## gaseous Zr(iPr)(OMe)3, name: isopropyltrimethoxozirconium
ωB97M-V//ωB97X-D3(BJ) results
remark: the ion is at best metastable
Zr 4d character of the added electron's orbital in the geometry-optimised anion: 60 %
Zr 5s character of the added electron's orbital in the geometry-optimised anion: 26 %
O 2p character of the added electron's orbital in the geometry-optimised anion: 4 %
fraction of the relaxed anion's excess-electron orbital outside the occupied free-atom shells: 7 %
rms radius of the anion orbital holding the extra electron after geometry relaxation: 2.1 Å

## gaseous ZrCl4(NHMe2), name: tetrachloro(dimethylamine)zirconium
ωB97M-V//ωB97X-D3(BJ) results
Zr 4d character of the added electron's orbital in the geometry-optimised anion: 75 %
Cl 3p character of the added electron's orbital in the geometry-optimised anion: 15 %
fraction of the relaxed anion's excess-electron orbital outside the occupied free-atom shells: 9 %
rms radius of the anion orbital holding the extra electron after geometry relaxation: 1.6 Å

## gaseous ZrF3Cl, name: chlorotrifluorozirconium
ωB97M-V//ωB97X-D3(BJ) results
Zr 4d character of the added electron's orbital in the geometry-optimised anion: 62 %
Zr 5s character of the added electron's orbital in the geometry-optimised anion: 26 %
F 2p character of the added electron's orbital in the geometry-optimised anion: 5 %
fraction of the relaxed anion's excess-electron orbital outside the occupied free-atom shells: 4 %
rms radius of the anion orbital holding the extra electron after geometry relaxation: 1.7 Å

## gaseous ZrCl4(PH3), name: tetrachloro(phosphine)zirconium
ωB97M-V//ωB97X-D3(BJ) results
Zr 4d character of the added electron's orbital in the geometry-optimised anion: 69 %
Cl 3p character of the added electron's orbital in the geometry-optimised anion: 16 %
fraction of the relaxed anion's excess-electron orbital outside the occupied free-atom shells: 10 %
rms radius of the anion orbital holding the extra electron after geometry relaxation: 1.8 Å

## gaseous Zr(tBu)Cl3, name: (tert-butyl)trichlorozirconium
ωB97M-V//ωB97X-D3(BJ) results
Zr 4d character of the added electron's orbital in the geometry-optimised anion: 76 %
Cl 3p character of the added electron's orbital in the geometry-optimised anion: 9 %
Zr 5s character of the added electron's orbital in the geometry-optimised anion: 6 %
fraction of the relaxed anion's excess-electron orbital outside the occupied free-atom shells: 6 %
rms radius of the anion orbital holding the extra electron after geometry relaxation: 1.6 Å

## gaseous ZrCl4(thf), name: tetrachloro(tetrahydrofuran)zirconium
ωB97M-V//ωB97X-D3(BJ) results
Zr 4d character of the added electron's orbital in the geometry-optimised anion: 74 %
Cl 3p character of the added electron's orbital in the geometry-optimised anion: 16 %
fraction of the relaxed anion's excess-electron orbital outside the occupied free-atom shells: 11 %
rms radius of the anion orbital holding the extra electron after geometry relaxation: 1.6 Å

## gaseous ZrCl3(NEtMe), name: trichloro(ethylmethylamido)zirconium
ωB97M-V//ωB97X-D3(BJ) results
Zr 4d character of the added electron's orbital in the geometry-optimised anion: 74 %
Cl 3p character of the added electron's orbital in the geometry-optimised anion: 10 %
Zr 5s character of the added electron's orbital in the geometry-optimised anion: 8 %
fraction of the relaxed anion's excess-electron orbital outside the occupied free-atom shells: 6 %
rms radius of the anion orbital holding the extra electron after geometry relaxation: 1.6 Å

## gaseous ZrF3(NMe2), name: (dimethylamido)trifluorozirconium
ωB97M-V//ωB97X-D3(BJ) results
Zr 4d character of the added electron's orbital in the geometry-optimised anion: 57 %
Zr 5s character of the added electron's orbital in the geometry-optimised anion: 32 %
fraction of the relaxed anion's excess-electron orbital outside the occupied free-atom shells: 4 %
rms radius of the anion orbital holding the extra electron after geometry relaxation: 1.9 Å